Computed values

r²SCAN predicts that a Zn atom (bonded to 4 O; 3.88 Å from the defect) at an O vacancy holding two H (charge +2; as one H on metal and a hydroxyl; the missing O was bonded to 2 In, 1 Ga and 1 Zn; nearest metals Ga at 1.7 Å, Zn at 2.2 Å, In at 2.3 Å, In at 2.3 Å and In at 3.7 Å) in amorphous InGaZnO4 generated with a cooling rate of 270 K/ps (remark: not checked against measurements; a learned potential made the glass; without the cell's charged background, about 0.2 eV higher per unit of positive charge; with the core hole its sign may differ) has a Zn 1s BE shift (initial state only) vs. mean Zn BE of the defect-free film of 0.10 eV and a ΔEB(Zn 1s, initial state) with respect to the same site in the defect-free cell of 0.32 eV.

r²SCAN predicts that a Zn atom (bonded to 4 O; 3.71 Å from the defect) at an O vacancy holding two H (charge +2; as one H on metal and a hydroxyl; the missing O was bonded to 3 In and 1 Ga; nearest metals Ga at 1.8 Å, In at 2.3 Å, In at 2.5 Å, In at 2.5 Å and Ga at 3.6 Å) in amorphous In-Ga-Zn oxide (In:Ga:Zn = 2:1:2) (remark: not checked against measurements; a learned potential made the glass; without the cell's charged background, about 0.2 eV higher per unit of positive charge; with the core hole its sign may differ) has a Zn 1s BE shift (initial state only) vs. mean Zn BE of the defect-free film of 0.31 eV and a ΔEB(Zn 1s, initial state) with respect to the same site in the defect-free cell of -0.03 eV.

r²SCAN gives a Zn atom (bonded to 4 O; 2.40 Å from the defect) at interstitial H (charge +1; as a hydroxyl; nearest metals Zn at 2.4 Å, Ga at 2.5 Å, In at 2.6 Å, In at 2.7 Å and In at 2.7 Å) in a-InGaZnO (In:Ga:Zn = 2:1:1) (remark: not checked against measurements; a learned potential made the glass; without the cell's charged background, about 0.2 eV higher per unit of positive charge; with the core hole its sign may differ) a Zn 1s BE shift (initial state only) vs. mean Zn BE of the defect-free film of 0.01 eV and a ΔEB(Zn 1s, initial state) with respect to the same site in the defect-free cell of -0.09 eV.

r²SCAN gives a Zn atom (bonded to 4 O; 3.50 Å from the defect) at an O vacancy (charge 0; the missing O was bonded to 1 In, 1 Ga and 2 Zn; nearest metals Ga at 1.7 Å, In at 1.8 Å, Zn at 1.9 Å, Zn at 2.8 Å and Zn at 2.9 Å) in amorphous In-Ga-Zn oxide (In:Ga:Zn = 5:1:6) (remark: not checked against measurements; a learned potential made the glass; with the core hole its sign may differ) a Zn 1s BE shift (initial state only) vs. mean Zn BE of the defect-free film of -0.12 eV and a ΔEB(Zn 1s, initial state) with respect to the same site in the defect-free cell of 0.19 eV.

r²SCAN predicts that a Zn atom (bonded to 4 O; 2.29 Å from the defect) at an O vacancy holding two H (charge 0; as two H on metals; the missing O was bonded to 4 In; nearest metals In at 2.3 Å, In at 2.6 Å, In at 2.6 Å, In at 2.8 Å and Zn at 3.0 Å) in amorphous ternary oxide containing indium and zinc in a mole ratio of 1 to 2 (remark: not checked against measurements; a learned potential made the glass; with the core hole its sign may differ) has a Zn 1s BE shift (initial state only) vs. mean Zn BE of the defect-free film of 0.52 eV and a ΔEB(Zn 1s, initial state) with respect to the same site in the defect-free cell of 0.04 eV.

r²SCAN predicts that a Zn atom (bonded to 5 O; 3.93 Å from the defect) at interstitial H (charge -1; as H on metal; nearest metals In at 1.9 Å, In at 2.1 Å, In at 3.6 Å, In at 3.7 Å and In at 3.8 Å) in amorphous In-Zn oxide (In:Zn = 2:1) (remark: not checked against measurements; a learned potential made the glass; usually not the lowest form at this charge; without the cell's charged background, about 0.2 eV higher per unit of positive charge; with the core hole its sign may differ) has a Zn 1s BE shift (initial state only) vs. mean Zn BE of the defect-free film of -0.38 eV and a ΔEB(Zn 1s, initial state) with respect to the same site in the defect-free cell of 0.12 eV.

r²SCAN predicts that a Zn atom (bonded to 3 O; to 4 O without the defect; 1.77 Å from the defect) at an O vacancy holding one H (charge -1; as H on metal; the missing O was bonded to 1 In and 3 Zn; nearest metals In at 1.4 Å, Zn at 1.8 Å, Zn at 2.1 Å, Zn at 2.7 Å and Zn at 3.3 Å) in amorphous ternary oxide containing indium and zinc in a mole ratio of 1 to 3 (remark: not checked against measurements; a learned potential made the glass; it may ionize in a larger cell; metals trap two of the electrons, and in HSE06 such forms are almost never as stable as charge +1; without the cell's charged background, about 0.2 eV higher per unit of positive charge; with the core hole its sign may differ) has a Zn 1s BE shift (initial state only) vs. mean Zn BE of the defect-free film of 0.58 eV and a ΔEB(Zn 1s, initial state) with respect to the same site in the defect-free cell of 0.74 eV.

r²SCAN predicts that a Zn atom (neighbours O at 1.87, 1.89 and 1.94 Å; nearest metal Ga at 2.94 Å; 2.23 Å from the defect) at interstitial H (charge +1; as a hydroxyl; nearest metals Zn at 2.2 Å, Zn at 2.5 Å, In at 2.6 Å, In at 2.8 Å and In at 2.8 Å) in a-InGaZnO (In:Ga:Zn = 1:1:2) (remark: not checked against measurements; a learned potential made the glass; without the cell's charged background, about 0.2 eV higher per unit of positive charge; with the core hole its sign may differ) has a Zn 1s BE shift (initial state only) vs. mean Zn BE of the defect-free film of 0.47 eV and a ΔEB(Zn 1s, initial state) with respect to the same site in the defect-free cell of 1.18 eV.